First-principles data

With MS2, we obtain for palladium(II) metaarsenate (No. 162) a density of states within about 0.2 eV of the Fermi level of 0.439 states/eV per atom. With GGA-PBE, we obtain for RuPd (P4/mmm) a formation energy of 0.3 eV per atom. Calculations on MnCd2ZnO4 (P3m1) with PET-OMat-S (machine-learned potential) yield a volume of 15 Å³ per atom. Calculations on AlBNAs (R3m) with PET-MAD-S 1.6 (machine-learned potential) yield a formation energy of -0.3 eV per atom.